{"compound": "C10H11F3O2S", "space_group": "P2_1, monoclinic", "method": "r²SCAN+rVV10", "EFG Vzz (S) [×10²¹ V/m²]": -19.5, "EFG asymmetry parameter η at the S site": 0.30, "absolute value of the nuclear quadrupole coupling constant of sulfur [MHz]": 32.8, "highest-frequency S NQR line [MHz]": 16.7}
{"compound": "AuAg3Ca2", "space_group": "Cm, monoclinic", "method": "DFT (r2SCAN)", "optical reflectivity R at 450 nm [%]": 66, "optical reflectivity R at 550 nm [%]": 73, "optical reflectivity R at 633 nm [%]": 68, "optical reflectivity R at 650 nm [%]": 66}
{"compound": "CrTaGe", "space_group": "Pnma, orthorhombic", "method": "DFT (r2SCAN)", "absolute value of the nuclear quadrupole coupling constant of chromium [MHz]": 8.61, "highest-frequency Cr NQR line [MHz]": 4.34, "EFG Vzz (Ge) [×10²¹ V/m²]": -1.75, "EFG asymmetry parameter η at the Ge site": 0.73, "absolute value of the nuclear quadrupole coupling constant of germanium [MHz]": 8.28, "highest-frequency Ge NQR line [MHz]": 1.32}
{"compound": "Cr3Fe2N", "space_group": "P41212", "method": "DFT (r2SCAN)", "volume per atom [Å3/atom]": 11.1}
{"compound": "Fe2TiV3(PO4)6", "space_group": "P1", "method": "r²SCAN+U", "VBM offset between the two spin channels [eV]": 0.64, "opposite-spin conduction band edge above the CBM [eV]": 1.01}
{"compound": "OsInBa2O6", "space_group": "Fm-3m, cubic", "method": "r²SCAN shifted to the HSE06 gap", "direct optical absorption coefficient α at λ = 589 nm [per μm]": 0.00, "ideal solar conversion efficiency of a 0.5 micron thick PV cell without phonon-assisted absorption [%]": 5.2}
{"compound": "SrPb2I6", "space_group": "C2/m", "method": "r²SCAN+rVV10", "conduction-band effective mass [m_0]": 0.60}
{"compound": "CmZnAsO", "space_group": "P4/nmm, tetragonal", "method": "DFT (r2SCAN)", "net magnetisation [μB per formula unit]": 0.00}